* Li13Mn4(PO4)3P4 (I-42m): HSE06 E_f -1.9 eV atom⁻¹
* SiSe (silicon monoselenide) (P4̄m2): r2SCAN+rVV10 E_f -0.3 eV atom⁻¹